Q: What does r2SCAN meta-GGA give for trigonal HgCd2Sn3Te6 (P3m1) (remark: without LO-TO splitting)?
A: The maximum zone-center phonon frequency (no LO-TO splitting) is 150 cm^-1.

Task: estimate the LDA (VWN) result for YScB4 (P6/mmm).
Answer: density of electronic states g(E) within roughly 0.2 eV on either side of the Fermi level 0.327 states/eV per atom